- Ni₂Pd₂Si (space group Cmmm): RPA@r2SCAN ΔEf -0.22 eV atom⁻¹